r²SCAN gives orthorhombic AlIr6Sc5 [Immm] an optical reflectivity R at 450 nm of 35 %, an optical reflectivity R at 550 nm of 53 %, an optical reflectivity R at 633 nm of 60 % and an optical reflectivity R at 650 nm of 61 %.
r²SCAN predicts that Ba3In3Sn8 [Immm] has a ρ × λ (worst axis) of 38.1 ×10⁻¹⁶ Ω m².
r²SCAN gives orthorhombic Ga5Co6Fe [Cmmm] an average Bader charge of Fe of 0.40 e, an average Bader charge of Co of -0.31 e and an average Bader charge of Ga of 0.29 e.
r²SCAN gives cubic PbNiScLi [F-43m] an avg. Bader vol. (Li) of 3.3 Å^3, an avg. Bader vol. (Sc) of 12.3 Å^3, an avg. Bader vol. (Ni) of 19.3 Å^3 and an avg. Bader vol. (Pb) of 30.1 Å^3.
r²SCAN gives rhombohedral In2AuS [R-3m] an average Bader charge of Au of -0.79 e, an average Bader charge of In of 0.93 e and an average Bader charge of S of -1.07 e.
r²SCAN gives tetragonal V8N [P42/mnm] an elastic constant C11 of 302 GPa, an elastic constant C12 of 180 GPa, an elastic constant C13 of 156 GPa, an elastic constant C33 of 343 GPa, an elastic constant C44 of 50.8 GPa and an elastic constant C66 of 81.2 GPa.
r²SCAN predicts that Y8RuIn2 [C2/m] has an Y-4d N(EF) per eV per Y atom of 0.79, a Ru-4d N(EF) per eV per Ru atom of 0.24, an In-5s N(EF) per eV per In atom of 0.016 and an In-5p N(EF) per eV per In atom of 0.20.
r2SCAN+U predicts that trigonal UCrInO6 [P-31c] has an electron DOS mass mde of 26 m_e, a conduction band effective density of states Nc at 300 K of 3.3e+21 cm⁻³, an energy offset of the next same-spin conduction band of 0.00 eV, a spin splitting between the conduction band edges of 0.05 eV, an effective mass of a hole (m*h) of 5.1 m_e and a hole density-of-states effective mass of 7.0 m_e.
r2SCAN+U gives monoclinic CoCrO4·H2O [C2/c] a ΘCW of -56 K.
r2SCAN+rVV10 predicts that rhombohedral Sn2UPbS6 [R3] has an electron DOS mass mde of 28 m_e, a conduction band effective density of states Nc at 300 K of 3.7e+21 cm⁻³, an energy separation to the next conduction band of 0.13 eV, an effective mass of a hole (m*h) of 2.0 m_e, a hole density-of-states effective mass of 1.9 m_e and a 300 K effective density of valence-band states NV of 6.8e+19 cm⁻³.
r²SCAN predicts that tetragonal GaAuV [P4/nmm] (remark: With all its spins parallel, the crystal lies 29 meV per spin above this order in r2SCAN, which is far less than in the model. So its spins don't follow the model, and none of these values can be relied on) has a ΘCW of -1180 K.
HSE06 gives MnCr2Se4 [C2/m] a calculated direct band gap of 1.30 eV.
r²SCAN gives Ti4Ru5Ga [P4/mmm] a small-sphere absorption in water over the 400–700 nm range of 6.4 μm²/μm³ and a small-sphere absorption in water over the 700–1350 nm range of 2.3 μm²/μm³.
r2SCAN+rVV10 predicts that triclinic C14H18Ag2I4N2 [P-1] has an avg. Bader vol. (Ag) of 23.4 Å^3, an avg. Bader vol. (C) of 10.1 Å^3, an avg. Bader vol. (N) of 11.3 Å^3, an avg. Bader vol. (H) of 6.1 Å^3 and an avg. Bader vol. (I) of 49.1 Å^3.
r²SCAN gives tetragonal Fe5Ti3B2 [P4/mbm] an average Bader charge of Ti of 1.37 e, an average Bader charge of Fe of -0.51 e and an average Bader charge of B of -0.77 e.
r²SCAN gives Ba2CuGa3Ge4 [P-4m2] an elastic constant C11 of 78.3 GPa, an elastic constant C12 of 68.6 GPa, an elastic constant C13 of 34.8 GPa, an elastic constant C33 of 105 GPa, an elastic constant C44 of 47.4 GPa and an elastic constant C66 of 29.2 GPa.
r2SCAN+rVV10 predicts that monoclinic CdC6O4Cl2·3H2O [C2/c] has an effective mass of electrons at an angle of 7° to the normal of the ab plane of 2.3 m_e, a me* at 7° from a of 9.9 m_e and a b-axis electron effective mass of 22 m_e.
r²SCAN predicts that rhombohedral Ag4Mg3La [R-3m] has a bare plasma frequency ωpl of 4.92 eV, a Fermi velocity vF (rms) of 5.52 ×10⁵ m/s, a ρ0λ product of 12.6 ×10⁻¹⁶ Ω m², a minimum unscreened plasma frequency of 4.19 eV, a ħω_p (max) of 5.25 eV and a resistivity scaling figure of merit ρλ for the best axis of 11.5 ×10⁻¹⁶ Ω m².
r²SCAN predicts that rhombohedral OsSc6O12 [R-3] has an electron DOS mass mde of 3.5 m_e, a conduction band effective density of states Nc at 300 K of 1.7e+20 cm⁻³, an energy offset of the next same-spin conduction band of 0.59 eV, an effective mass of a hole (m*h) of 33 m_e, a hole density-of-states effective mass of 17 m_e and a 300 K effective density of valence-band states NV of 1.8e+21 cm⁻³.
r²SCAN gives tetragonal Ga2Ir4MnMg [P4/mmm] a maximum local spin magnetic moment μ_spin within a sphere of 3.63 Bohr magnetons.
r2SCAN+U shifted to the HSE06 gap predicts that triclinic LiCoPO4F [P-1] has a refractive index (589 nm, 53° from c) of 1.76, a n (λ = 589 nm, E at 8° to b) of 2.05 and a n (λ = 589 nm, E at 35° to a) of 2.20.
r2SCAN+rVV10 gives rhombohedral Bi2ZrCa [R-3m] a bulk modulus B of 55 GPa.
r2SCAN+rVV10 gives RbYS2 [R-3m] an effective mass of electrons of 0.56 m_e.
r2SCAN+rVV10 predicts that rhombohedral PuAc3Rb4Te8 [R-3m] has a main component Vzz of the EFG tensor at Ac of 6.22 ×10²¹ V/m² and an EFG asymmetry parameter η at the Ac site of 0.39.
r²SCAN predicts that orthorhombic Ga3Zn2Ni7 [Fmmm] has an avg. Bader vol. (Ni) of 11.6 Å^3, an avg. Bader vol. (Zn) of 10.9 Å^3 and an avg. Bader vol. (Ga) of 11.7 Å^3.
r2SCAN+rVV10 gives C11H24BrNO2 [P-1] a C 2p electron count per atom (filled states) of 3.0, a barycentre of the filled part of the C 2p band referenced to the valence band edge Ev of -4.41 eV, a H 1s electron count per atom (filled states) of 0.7, a barycentre of the filled part of the H 1s band referenced to the valence band edge Ev of -4.70 eV, an O 2p electron count per atom (filled states) of 4.6 and a barycentre of the filled part of the O 2p band referenced to the valence band edge Ev of -4.05 eV.
r²SCAN gives rhombohedral GaCo8Hf3 [R3m] a magnitude of the Hf spin magnetic moment with spin-orbit coupling of 0.26 Bohr magnetons and a total spin mag. moment incl. SO coupling of 9.28 μB per formula unit.
r2SCAN+U gives orthorhombic Ce2NCl2F [Ibam] a main component Vzz of the EFG tensor at N of 0.67 ×10²¹ V/m², an EFG asymmetry parameter η at the N site of 0.68, a magnitude of CQ(N) of 0.333 MHz, a highest zero-field quadrupole resonance frequency of the N nuclei of 0.306 MHz, a main component Vzz of the EFG tensor at Cl of -0.95 ×10²¹ V/m² and an EFG asymmetry parameter η at the Cl site of 0.98.
r²SCAN gives tetragonal TlPd6V [P4/mmm] a V 3d electron count per atom (filled states) of 3.6, an occupied V 3d band center relative to the Fermi level of -1.95 eV, a Pd 4d electron count per atom (filled states) of 9.3, an occupied Pd 4d band center relative to the Fermi level of -2.73 eV, a Tl 6s electron count per atom (filled states) of 1.4 and an occupied Tl 6s band center relative to the Fermi level of -6.80 eV.
r²SCAN gives Y4BS3 [Cmmm] an Y 4d electron count per atom (filled states) of 2.0, a B 2p electron count per atom (filled states) of 2.7, an occupied B 2p band center relative to the Fermi level of -1.14 eV, a S 3p electron count per atom (filled states) of 4.7 and an occupied S 3p band center relative to the Fermi level of -4.89 eV.
r²SCAN gives tetragonal Zn3AuRh2 [P4/mmm] a rigidity modulus of 62.0 GPa, an elastic modulus of 166 GPa, a Poisson's ratio σ of 0.34, a density of 11.8 g/cm3, a modulus of hydrostatic compression of 171 GPa and a universal anisotropy of 1.1.
r²SCAN gives orthorhombic Zn5Pd6Rh [Cmmm] an average Bader charge of Rh of -0.19 e, an average Bader charge of Pd of -0.38 e and an average Bader charge of Zn of 0.50 e.